Calculations on W5N6 (space group P63/mcm) with MACE-MPA-0 (machine-learned potential) yield an energy of formation of -0.3 eV per atom.
With PBE0@PBE, we obtain for a free-standing 2D crystal of ordered MoS0.5Se1.5 (-1.5% equibiaxial in-plane strain) (remark: doubtful) an ionization potential of 6.1 eV.
Calculations on MnS (space group P6_3/mmc) with r²SCAN (remark: not the ground state) yield a net moment of 2.5 μB per atom.
With DFT-LDA, we obtain for Ge2Si (space group P-3m1) a volume of 22 Å³ per atom.
Calculations on ordered CdTe0.75Se0.25 (space group P-43m) with PBE+D3(BJ) (remark: without LO-TO splitting) yield a top optical phonon of 168 cm⁻¹.
With CHGNet 0.3.0 (machine-learned potential), we obtain for Cd2AsCl (space group P3m1) (-3.6% (0001) biaxial strain) an energy relative to the unstrained cell of 7.909 meV/atom and a mean in-plane stress, positive in tension of -0.710 GPa.
Calculations on TiSi (space group Cmmm) (+1.6% (010) biaxial strain) with GGA-PBEsol yield a lowest optical phonon at the zone centre (negative if imaginary) of 166.8 cm⁻¹.
With GGA-PBEsol, we obtain for Fe3GaN (space group Pm-3m) (remark: doubtful) a net moment of 0.9 μB per atom.
Calculations on ordered In0.2Ga0.4Al0.4Sb (space group R3m) (+1.8% shear deformation between [11-20] and [1-100]) with GGA-PBEsol (remark: doubtful: the gap is so narrow that the bands may be crossed or inverted) yield a calculated band gap of 0.0 eV.
Calculations on ordered Sn0.5Si0.5C (space group P6_3mc) with PET-OMat-S+D3(BJ) (machine-learned potential) (remark: without LO-TO splitting) yield a top optical phonon of 887 cm⁻¹.
Calculations on Sn2Ge2C (space group Cm) with vdW-DF-C09 yield a volume of 22 Å³ per atom.
With GGA-PBEsol, we obtain for ordered KTa0.5Nb0.5O3 (space group P4/mmm) (-0.5% (110) biaxial strain) a calculated band gap of 1.6 eV. Experiment gives unstrained KTa0.5Nb0.5O3 (alloy) a band gap of 3.6 eV.
Calculations on KAu5 (space group P6/mmm) with MACE-MPA-0 (machine-learned potential) (remark: without LO-TO splitting) yield a top optical phonon of 154 cm⁻¹.
Calculations on CaMgCl4 (space group C2/m) ([010] axis strained uniaxially by +2%) with PBE+D3(BJ) yield an energy relative to the unstrained cell of 1.450 meV/atom and a uniaxial stress, positive in tension of 0.926 GPa.
With r²SCAN, we obtain for ordered SnS0.5Se0.5 (space group P4/mmm) ([100] axis strained uniaxially by +1.6%) a volume of 26 Å³ per atom.
With GGA-PBEsol, we obtain for ordered Cd0.25Hg0.75Se (space group P-43m) a volume of 29 Å³ per atom.